Simulation summary

When YMg16Al12 (I-43m, no. 217) is calculated with r2SCAN, the mean Bader basin volume (Y) is 17.0 Å³, the mean Bader basin volume (Mg) is 8.3 Å³ and the mean Bader basin volume (Al) is 35.4 Å³. When Cu4In (I4/m, no. 87) is calculated with r2SCAN, the reflectance (450 nm) is 52 %, the reflectance (550 nm) is 43 %, the reflectance (633 nm) is 91 % and the reflectance (650 nm) is 93 %. When SrScInBr6 (P-31c, no. 163) is calculated with r2SCAN+rVV10, the mean Bader basin volume (Sr) is 19.7 Å³, the mean Bader basin volume (Sc) is 10.4 Å³, the mean Bader basin volume (In) is 31.4 Å³ and the mean Bader basin volume (Br) is 41.2 Å³. When Tl2ZrI2Br4 (C2/m, no. 12) is calculated with r2SCAN+rVV10, the mean electron mass is 1.70 m_e. When La3Ni2Zn4 (C2/m, no. 12) is calculated with r2SCAN, the mean Bader charge (La) is 1.36 e, the mean Bader charge (Ni) is -0.92 e and the mean Bader charge (Zn) is -0.56 e. We ran r2SCAN shifted to the HSE06 gap + spin-orbit coupling on Cs2ThU3O12 (R-3m, no. 166) and found that its refractive index at long wavelengths is 1.93, its electronic permittivity is 3.72, its refractive index at 589 nm is 1.98, its birefringence at long wavelengths is 0.000, its birefringence at 589 nm is 0.013 and its Abbe number is 22. When Tl3CdNi2F9 (P-3m1) is calculated with r2SCAN+U shifted to the HSE06 gap, the refractive index at long wavelengths is 1.82, the electronic permittivity is 3.30, the refractive index at 589 nm is 1.85, the birefringence at long wavelengths is 0.001, the birefringence at 589 nm is 0.001 and the Abbe number is 33. We ran r2SCAN on La2Fe2Al (P4/mbm, no. 127) and found that its colour CIELAB (L*) is 81, its colour CIELAB (a*) is 0.00, its colour CIELAB (b*) is 4 and its colour CIELAB (C*) is 4.